monoclinic ZrO2, Al–N defect pair (Al(Zr)–N(O)), defect charge +3, O site with CN = 3, C1 point symmetry
functional: HSE06 at r²SCAN's lattice
minimum N-O bond distance at the defect in the 72-site cell with one k-point: 1.290 angstrom
mean Al–O distance over 3 neighbors of the defect Al atom in a 72-site cell with one k-point: 1.846 angstrom